Computed values

## gamma-Zn3(PO4)2, conduction electrons
HSE06+SOC results
S at carrier concentration 1e+18 cm⁻³ and T = 900 K: -533 μV/K
S at carrier concentration 1e+19 cm⁻³ and T = 900 K: -336 μV/K
S at carrier concentration 1e+20 cm⁻³ and T = 900 K: -154 μV/K

## scheelite-type SrMoO4, conduction electrons
HSE06+SOC results
S at carrier concentration 1e+18 cm⁻³ and T = 900 K: -782 μV/K
S at carrier concentration 1e+19 cm⁻³ and T = 900 K: -584 μV/K
S at carrier concentration 1e+20 cm⁻³ and T = 900 K: -387 μV/K
S at carrier concentration 1e+21 cm⁻³ and T = 900 K: -200 μV/K

## ZrNI [R-3m], electrons
HSE06+SOC results
S at carrier concentration 1e+18 cm⁻³ and T = 900 K: -622 μV/K
S at carrier concentration 1e+19 cm⁻³ and T = 900 K: -472 μV/K
S at carrier concentration 1e+20 cm⁻³ and T = 900 K: -274 μV/K
S at carrier concentration 1e+21 cm⁻³ and T = 900 K: -85 μV/K

## hexagonal YAuGe [P6_3mc], holes in the valence band
r2SCAN+SOC results
remark: The undoped crystal's own electrons and holes change the coefficient by 10 μV/K or more up to 10²⁰ per cm³ at 300 K, up to 10²⁰ at 600 K and up to 10²⁰ at 900 K, and the second set's often at heavier doping and lower temperature too. Those values, of which some even have their sign reversed, hang on the overlap, and on giving electrons and holes the same relaxation time. r2SCAN can close a real gap. HSE06 gives these bands no gap
S at carrier concentration 1e+18 cm⁻³ and T = 900 K: -5 μV/K
S at carrier concentration 1e+19 cm⁻³ and T = 900 K: -4 μV/K
S at carrier concentration 1e+20 cm⁻³ and T = 900 K: 6 μV/K
S at carrier concentration 1e+21 cm⁻³ and T = 900 K: 42 μV/K

## Cs5Nb2S4Cl9 [Immm], holes
r2SCAN+SOC results
S at carrier concentration 1e+18 cm⁻³ and T = 900 K: 699 μV/K
S at carrier concentration 1e+19 cm⁻³ and T = 900 K: 500 μV/K
S at carrier concentration 1e+20 cm⁻³ and T = 900 K: 300 μV/K
S at carrier concentration 1e+21 cm⁻³ and T = 900 K: 77 μV/K

## tetragonal MgHgSn2P4 [I-4], conduction electrons
HSE06+SOC results
S at carrier concentration 1e+18 cm⁻³ and T = 900 K: -370 μV/K
S at carrier concentration 1e+19 cm⁻³ and T = 900 K: -192 μV/K
S at carrier concentration 1e+20 cm⁻³ and T = 900 K: -115 μV/K

## rhombohedral La2O3 [R-3c], conduction electrons
HSE06+SOC results
S at carrier concentration 1e+18 cm⁻³ and T = 900 K: -603 μV/K
S at carrier concentration 1e+19 cm⁻³ and T = 900 K: -406 μV/K
S at carrier concentration 1e+20 cm⁻³ and T = 900 K: -227 μV/K
S at carrier concentration 1e+21 cm⁻³ and T = 900 K: -133 μV/K

## tetragonal Cd2TeSe [P-4m2], conduction electrons
r2SCAN+SOC results
S at carrier concentration 1e+18 cm⁻³ and T = 900 K: -338 μV/K
S at carrier concentration 1e+19 cm⁻³ and T = 900 K: -168 μV/K